First-principles data

GaPd₃Mg₃ (R3̄m, #166) | r²SCAN | bare conduction-electron plasma energy E_p: 5.68 eV | lowest bare plasma energy over all polarisations: 5.58 eV | lowest-energy plasmon: 12.47 eV | plasmonic figure of merit −ε′/ε″ at 633 nm: 1.8 | solar absorptance of an opaque sample: 26 % | fraction of daylight transmitted by a 10-nm-thick film: 47 %